Calculations on RuO4 adsorbed on a full inhibitor layer of diethyl sulfide (bound by Et2S → C4H9S* + ½ H2; 2.7 per nm²), less one molecule per cell, on clean (111) surface of copper (1.48 nm² surface unit cell, gas-phase pressure of 10 Pa) with transition-state theory on rev-vdW-DF2//r²SCAN+rVV10 (remark: not checked against measurements; with estimated vibrations) yield a lg θ_eq for molecular adsorption at 250 °C, with no reactions considered of 0.0.

With r²SCAN+rVV10, we obtain for wurtzite AlN with Lu on 33.3% of the cation sites (stress-free, one quasi-random Al32Lu16N48 cell, single domain) (remark: this method missed its lab check) a piezoelectric coefficient d33 of 17.3 pm/V, a piezoelectric coefficient d31 of -7.0 pm/V, a piezoelectric coefficient d15 of -3.5 pm/V and a d33,f piezo coefficient of a clamped thin film (c-axis direction) of 9.47 pm/V.

Calculations on NbCl5 adsorbed on bare α-Al2O3(0001) (coverage 0.73 per nm², intact) with HSE06-D3//r²SCAN+rVV10 (remark: not checked against measurements; at best metastable, as a reacted form is lower in r2SCAN+rVV10) yield an adsorption energy (negative if bound) of -3.29 eV.

With CCSD(T)//ωB97X-D3(BJ), we obtain for the gas-phase dissociation ZnMe2(PH3) → ZnMe(PH3) + CH3 (remark: not checked against measurements) a BDE at 0 K of 3.24 eV.

Calculations on Cu_2 on clean Si(100)-p(2×2) with buckled dimers (adsorption only, no surface reaction) with HSE06+D3(BJ)//r²SCAN+rVV10 (remark: the same calculation in r2SCAN+rVV10 missed its lab check; may include a change of the surface itself; an atom lies within the surface; the program warned about an electronic state) yield an energy of the heaped or upright form less the flat-lying form of 0.30 eV.

With PBEsol on r²SCAN geometries, we obtain for Si impurity in cubic CTa [Fm-3m, #225] (rich limits from the elemental reference phases or the onset of spontaneous vacancy formation, neglecting secondary compound phases) (remark: not checked against measurements) an equilibrium interstitial diffusion activation energy Q in the Ta-rich limit, measured from its lowest-energy site of 7.99 eV and an equilibrium interstitial diffusion activation energy Q in the C-rich limit, measured from its lowest-energy site of 8.42 eV.

Calculations on an isolated H⁰–K⁰ atom pair (lowest state found, referenced to the free atoms) with scalar-relativistic LDA (remark: not checked against measurements) yield an interatomic potential at 0.05 Å of 3924.9 eV, an interatomic potential at 0.07 Å of 2515.7 eV, an interatomic potential at 0.1 Å of 1507.5 eV, an interatomic potential at 0.125 Å of 1068.1 eV, an interatomic potential at 0.15 Å of 796.2 eV and an interatomic potential at 0.2 Å of 492.8 eV.

With r²SCAN, we obtain for a Ga atom (bonded to 5 O; 2.81 Å from the defect) at an O vacancy (charge 0; the missing O was bonded to 1 In, 1 Ga and 1 Zn; nearest metals Ga at 1.8 Å, In at 2.1 Å, Zn at 2.4 Å, Ga at 2.8 Å and Ga at 3.2 Å) in amorphous InGaZnO4 (remark: not checked against measurements; a learned potential made the glass; it may ionize in a larger cell; with the core hole its sign may differ) a Ga 1s binding energy shift without final-state effects, relative to the Ga average in the defect-free film of 0.16 eV and an initial-state Ga 1s core-level binding energy shift relative to the same atom in the defect-free structure of 0.05 eV.

With harmonic transition-state theory on r²SCAN+rVV10//rev-vdW-DF2, we obtain for the reaction SiH3SiH2* → SiH3* + SiH2* on Si-terminated TaSi2(10-12) (remark: the same calculation in rev-vdW-DF2 missed its lab check on barriers; only an estimate, as no saddle converged) a lg(k_fwd/s⁻¹) at 200 °C of 10.5, a lg(k_fwd/s⁻¹) at 300 °C of 10.9, a lg(k_fwd/s⁻¹) at 400 °C of 11.1 and a log10(k_rev/s⁻¹) at 300 °C, per site at unit coverages of 8.5.

With PBE0-D3(BJ)/SMD//B3LYP-D4, we obtain for Ge–O bond cleavage in GeH2(SiH3)-OH (a cluster model of SiGe) by F⁻ in aqueous solution (3 additional explicit water molecules, 1 M etchant, associative mechanism) (remark: this method missed its lab check; the change with temperature is unreliable; rough, as its top isn't a saddle) a log10 of the reaction rate per bond in 1/s from the Eyring equation at 80 °C with 1 M etchant of -0.8.

Calculations on interstitial H near the interfaces of the Si(001)/SiO2/Hf0.5Zr0.5O2 stack (1.0 Å into the Si from interface 1, the upper (001) face of Si against SiO2, bonded to 2 Si at charge +1, bonded to 1 Si at charge -1, Fermi level at the VBM of Si, against H2 molecules) with HSE (remark: one site in one model; a lower state of another sort isn't counted; not checked against measurements) yield a defect formation energy in charge state 0 of 1.61 eV.

With harmonic transition-state theory on optB88-vdW//rev-vdW-DF2, we obtain for the reaction WOF4* + AlH3* → AlH3F* + WOF3* on W(110) (remark: the same calculation in rev-vdW-DF2 missed its lab check on barriers) a log10 k_fwd (s⁻¹ per site, unit coverages) at 200 °C of 7.4, a log10 k_fwd (s⁻¹ per site, unit coverages) at 300 °C of 8.2, a log10 k_fwd (s⁻¹ per site, unit coverages) at 400 °C of 8.7 and a log10(k_rev/s⁻¹) at 300 °C, per site at unit coverages of -6.5.

Calculations on an isolated slab of 6 cation layers cut parallel to the (-201) plane of β-Ga2O3 (space group C2/m) (indexed on a 12.2 × 3.0 × 5.8 Å cell, 2×1 cell, with 2 × (O replaced by 2 F) on each face per 45 Å² cell) with one-shot HSE06 on r²SCAN+rVV10 orbitals and geometries (remark: not checked against measurements; the k-mesh can miss a band edge) yield a mean ionization potential (IP) of the top and bottom surfaces of 9.38 eV, an electron affinity referenced to the mean vacuum level of the two surfaces of 4.98 eV and a calculated band gap (counting any surface states) of 4.41 eV.

With LDA on r²SCAN+rVV10 geometries, we obtain for a shorted capacitor of wurtzite Al0.67Sc0.33N (0001) between W(110) electrodes (6 cation planes thick, ordered alloy with zigzag chains of the rarer cation, bcc W strained to fit the film, abrupt single-domain model) (remark: not checked against measurements; the film is so thin that its interfaces distort its middle) an internal electric field along the film normal (positive along the polarization) of 4.4 MV/cm.

With RPBE//rev-vdW-DF2, we obtain for Rh(acac)(cod) adsorbed on Rh(111) precovered with 1.3 acac per nm² (1.57 nm² cell, acac: acetylacetonate, cod: 1,5-cyclooctadiene) (remark: the same calculation in rev-vdW-DF2 missed its lab check on clean surfaces) an adsorption energy E_ads (negative = bound) of 1.37 eV and a ΔE_ads relative to the clean surface (positive = weaker adsorption) of 0.87 eV.

With scalar-relativistic LDA, we obtain for an isolated Al⁰–Ga⁰ atom pair (lowest state found, referenced to the free atoms) (remark: not checked against measurements) an interatomic potential at 1.8 Å of 0.709 eV, an interatomic potential at 2 Å of -1.077 eV and an interatomic potential at 2.2 Å of -1.798 eV.